Computed values

formula, space group, case, method, remark, result
the reaction ZnBr* → Zn* + Br* on Mo(110), -, -, RPBE//rev-vdW-DF2, this method puts whole depositions too far uphill, reaction energy (each species adsorbed separately) -0.52 eV
amorphous Al2O3 film surface with an areal OH density of 7.2/nm², -, "reaction C2H5O* + H2O → EtOH + OH* at a full inhibitor layer of ethanol (bound by EtOH + OH* → C2H5O* + H2O; 5.4 per nm²), A = 1.11 nm² per cell", r²SCAN+rVV10, one patch of a glass that a learned potential made; the reference surface relaxed to a lower form; the slab has a lower form, Bader charge of the reacting Al atom at the transition state 2.60 e; Bader charge of the reacting H atom at the transition state 0.62 e
free-standing (100) slab of polar orthorhombic (Pca21) HfO2 with 6 cation layers, -, "P ∥ c, 2 NH3(ads) per face, 25 Å² cell", one-shot HSE06 on r²SCAN+rVV10 orbitals and geometries, not checked against measurements, energy of the crystal that it was cut from relative to the bulk monoclinic (P21/c) phase 71.9 meV per cation
bare Cu(111), -, "reaction Hf(NMe2)4 → Hf(NMe2)3* + NMe2* (Hf(NMe2)4 = tetrakis(dimethylamido)hafnium) at a full inhibitor layer of 1-octanethiol (bound by OctSH → C8H17S* + ½ H2; 6.1 per nm²), 1.48 nm² cell, gas at 10 Pa", transition-state theory on optB88-vdW//r²SCAN+rVV10, "not checked against measurements; a structure isn't fully relaxed; a surface atom is drawn up, over an unknown barrier; from a constrained structure, not a true saddle; its electronic state is in doubt; the final products' energy is unknown; with estimated vibrations", "log10 of the net rate per site in s⁻¹, ignoring competing reactions (150 °C) -40.8; log10 of the net rate per site in s⁻¹, ignoring competing reactions (250 °C) -34.1; log10 of the net rate per site in s⁻¹, ignoring competing reactions (350 °C) -29.4"
zinc-blende InAs, "F-43m, No. 216", "silicon on the arsenic site (Si_As), q = -1, defect density 1×10²⁰ cm⁻³, RTA at 300 K, without phonon-carrier scattering", PBEsol (partly with r²SCAN force constants) + T-matrix and Boltzmann transport, the same calculation in r2SCAN missed its lab check on dopants that give free carriers; the defect's scattering is probably a little low; the host's gap nearly or wholly closes in this functional, phonon frequency (below which 50% of the heat is carried) 0.97 THz; phonon mean free path (below which 50% of the heat is carried) 330 nm
anatase TiO2, "I4_1/amd, No. 141", "hydrogen in an interstitial position complexed with nitrogen on the oxygen site (H_i–N_O), charge state 0, Cs symmetry", HSE06 at r²SCAN's lattice, -, distance H···O (to the nearest acceptor that the defect's H faces) 2.184 Å; bond length N-H (at the defect) 1.024 Å
amorphous SiO2 film surface with an areal OH density of 4.1/nm², -, "reaction O-H* + Ru(EtCp)2 → O-Ru(EtCp)* + EtCpH (Ru(EtCp)2 = bis(ethylcyclopentadienyl)ruthenium) at a full inhibitor layer of 1,2,4-triazole (bound by triazole + OH* → C2H2N3* + H2O; 3.4 per nm²), less one molecule per cell,, A = 1.45 nm² per cell", rev-vdW-DF2//r²SCAN+rVV10, not checked against measurements; one patch of a glass that a learned potential made; the slab has a lower form, transition-state energy (relative to the separated reactants) 1.35 eV; activation barrier (from the adsorbed state) 2.20 eV; reaction energy (from the separated reactants to the adsorbed products) 0.48 eV; reaction energy (from the separated reactants to the separated products) 1.69 eV
a-InGaZnO4 model prepared by cooling at 3 K/ps, -, "O atom (bonded to 1 In, 1 Ga and 2 Zn at 1.82 to 2.31 Å), quenched structure 5, no defects", HSE06 on r²SCAN geometries, such values missed their lab check; a learned potential made the glass, quadrupole coupling C_Q of ¹⁷O 3.43 MHz